Compound & Space group & Case & Functional & Average electron effective mass [m_e] \\
\hline
C4Cl3CoO4Pb & R3 & - & HSE06+D3 & 2.64 \\
Sr$_{2}$Cs$_{2}$AsSb & No. 99 & - & LDA & 0.21 \\
Hf3Br2Cl4 & P3m1 & - & LDA & 0.57 \\
ZnAg$_{2}$SiO$_{4}$ & No. 7 & under biaxial strain of +0.8% in the (001) plane & GGA-PBEsol & 0.31 \\